r2SCAN+rVV10 gives a neutral missing Sb atom (v(Sb)) in ScSbS3 in Pnma, No. 62 a change in net magnetic moment per vacancy of 1 μB. r2SCAN meta-GGA gives a neutral missing Sn atom (v(Sn)) in Sn2Te3 in R-3m, No. 166 a change in net magnetic moment per vacancy of 0.00 μB. r2SCAN+rVV10 predicts that a neutral Ga vacancy in Y6GaTe3Se2 in C2/m has a change in net magnetic moment per vacancy of 0.00 μB. r2SCAN+rVV10 gives a neutral Ga vacancy in chalcopyrite CuGaTe2 in I-42d a change in net magnetic moment per vacancy of 0.00 μB.